Simulation summary

formula	symmetry	method	density [g cm⁻³]	mean NN distance [angstrom]	lattice parameter along the a axis [angstrom]	average distance from Mn to its 8 nearest neighbors [angstrom]	average distance from Fe to its 8 nearest neighbors [angstrom]
Zn₄Au₈FeMn₃	Pm-3m, no. 221	DFT (PBEsol)	13.99	2.693	6.250	2.715	2.680